{"formula": "bare bixbyite In2O3(111)", "case": "reaction Hf(NMe2)4 → Hf(NMe2)3* + NMe2* (dissociative adsorption), 1.78 nm² cell", "xc": "r2SCAN+rVV10", "remark": "the saddle covers only a later part of the step", "Bader charge of the reacting In atom at the transition state [e]": 1.87, "Bader charge of the reacting O atom at the transition state [e]": -1.32, "Bader charge of the reacting Hf atom at the transition state [e]": 2.48, "Bader charge of the reacting N atom at the transition state [e]": -1.15}